[r²SCAN+rVV10] AlCl3 adsorbed on OH/H2O-terminated GaN(0001), 3 OH and 1 H2O per 4 top Ga atoms, coverage 0.95 × 10¹⁴ cm⁻², molecular state (remark: the slab has an unscreened polarization field; the surface is metastable, as it has a lower form; a bond of the surface opens): net Bader charge on the adsorbate = 0.18 e, vacuum level shift on adsorption = 1.81 eV